At the r2SCAN level, ordered Pd2Al1.5Ga1.5 in P2/c, monoclinic (SL with (m, n) = (2, 2)) shows a mean distance from Al to its 6 nearest neighbours of 2.621 Å and a mean distance from Ga to its 6 nearest neighbours of 2.642 Å.